Calculated properties

first transition state in the aqueous cleavage of the Ti-N bond of Ti(OH)3-NHTi(OH)3 (a cluster model of the oxidised surface of a nitride of Ti) by NH2OH (by its O), 3 further explicit waters, etchant at 1 mol/L, a path on which the metal first binds the new group; at this point: Ti-O forms and H transfer
functional: B3LYP-D4/C-PCM
Ti–N(leaving group) distance: 2.218 Å
abs(ν_imag): 622 cm-1
titanium–oxygen separation along the forming bond: 2.591 Å
angle between the forming bond and the leaving-group bond: 86 degrees